We ran DFT-r2SCAN on a neutral lanthanum vacancy (VLa) (site 1 of 2) in La₅GaTe₈ (I4̄, #82) (28-atom supercell, elemental reference states) and found that its formation energy is 6.00 eV.
When Sc₅AuAl₄(110) (P4/mmm, #123) (4.8 Å slab) is calculated with HSEsol, the work function is 3.36 eV.
We ran DFT-PBEsol on RhGa₃(100) (P4₂/mnm, #136) (12.9 Å slab) and found that its density of states within about 0.2 eV of the Fermi level is 0.391 states/eV per atom.
When Ta₄Ir₅Zn (P4/mmm, #123) is calculated with DFT-r2SCAN, the density of states within about 0.2 eV of the Fermi level is 0.699 states/eV per atom.
We ran r2SCAN+D3(BJ)-ATM on a neutral Mo-on-Ta antisite (site 2 of 2) in a sheet of Ta2Mo3S10 (30-atom cell) and found that its work function is 6.03 eV.
We ran DFT-r2SCAN on a neutral hydrogen interstitial defect (Hᵢ) in HgPbO₃ (R3̄, #148) (periodic cell with 40 atoms) and found that its largest shift of a host atom is 0.306 Å.
When a substitutional manganese impurity at the iron site (Mn_Fe) in V₃Fe (Pm3̄n, #223) (1/8 substitution) is calculated with OFR2, the density of states within about 0.4 eV of the Fermi level is 0.863 states/eV per atom.
When ordered PbSe₀.₅Te₀.₅(100) (Pmmn, #59) (17.7 Å slab) is calculated with DFT-PBEsol, the electron affinity is 4.12 eV.
When the (100) surface of CdHgOSe (Pca21) (13.4 Å film) is calculated with DFT-r2SCAN, the ionization energy is 5.59 eV.
We ran SevenNet-l3i5 (machine-learned potential) on Co substituting for Cu in MgNi2Cu3 (C2/m) (1 in 18) and found that its substitution energy is 0.40 eV.
When a neutral hydrogen interstitial defect (Hᵢ) in Ba₂YAg₃Bi₄ (P4̄m2, #115) (periodic cell with 30 atoms) is calculated with vdW-DF2, the density of states within about 0.4 eV of the Fermi level is 0.333 states/eV per atom.
We ran MGGAC on Ga₂AlAsSe₃(010) (Cm, #8) (9.7 Å slab) (remark: doubtful: the cell's symmetry or starting geometry may have kept it from a lower structure) and found that its ionization energy is 5.83 eV.